Ac2MgN2Br2 (I4/mmm, no. 139)
functional: HSE
calculated bandgap energy: 1.57 eV

MgCuAl3 (Pnma, no. 62)
functional: r²SCAN
absorption cross section per unit volume of a small sphere in water from 400 to 700 nm: 7.2 μm²/μm³
absorption cross section per unit volume of a small sphere in water from 700 to 1350 nm: 2.5 μm²/μm³